Simulation summary

compound	symmetry	case	theory	mean B–N distance (defect B to 3 N neighbours) [Å]	total spin magnetic moment [μ_B]
wurtzite GaN	P63mc	B on Ga's site next to a vacancy of N, charge +1, C3v symmetry	r2SCAN meta-GGA	1.529	0